DFT results

| Formula | Case | Method | Remark | Jump length across the barrier [Å] | Maximum net displacement of a glass atom in the jump over the barrier [Å] | E_m of that single hop from its higher-energy site (coarser settings) [eV] | Energy barrier for that single jump from its lower-energy side at coarser settings [eV] |
|---|---|---|---|---|---|---|---|
| low-density a-SiO2 | one He atom, closest guest–host pair He···O at 2.44 Å, in one cell's bottleneck, bounded by a ring of 8 Si plus 8 O and centred 2.31 Å from the nearest atom of the glass without the guest | r²SCAN+rVV10 | the glass is a bond-switching model | 4.5 | 0.0 | 0.13 | 0.15 |
| Si4O5N2 (amorphous) | one HF molecule, in the ring of 6 Si, 1 N and 5 O forming one cell's limiting constriction, whose centre lies 2.11 Å from the nearest atom of the undistorted network, shortest contact 1.55 Å for H···O | r²SCAN+rVV10 | a learned potential made the glass; for the intact gas, which may also react with the glass | 4.0 | 0.1 | 0.82 | 0.86 |